Calculated properties

Task: estimate the r²SCAN ΔSCF result for a Ga atom (neighbours O at 1.87, 1.88, 2.02, 2.03 and 2.09 Å; nearest metal In at 3.03 Å; 2.71 Å from the defect) at interstitial H (charge +1; as a hydroxyl; nearest metals In at 2.5 Å, In at 2.7 Å, In at 2.7 Å, Ga at 2.7 Å and Ga at 2.8 Å) in a-InGaZnO4 (remark: not checked against measurements; a learned potential made the glass; without the cell's charged background, about 0.2 eV higher per unit of positive charge).
Answer: core-electron binding energy shift ΔCEBE of Ga 2p from the Ga mean in the defect-free film 0.47 eV

Task: estimate the HSE06 ΔSCF on r²SCAN geometries result for a Ga atom (neighbours O at 1.86, 1.88 and 1.90 Å; H at 1.56 Å; nearest metal Ga at 2.90 Å; 1.56 Å from the defect) at an O vacancy holding two H (charge 0; as two H on metals; the missing O was bonded to 3 Ga; nearest metals Ga at 1.7 Å, Ga at 1.9 Å, Ga at 2.1 Å, Ga at 2.9 Å and Ga at 3.2 Å) in a-Ga2O3 (remark: not checked against measurements; a learned potential made the glass).
Answer: core-electron binding energy shift ΔCEBE of Ga 2p from the Ga mean in the defect-free film 0.45 eV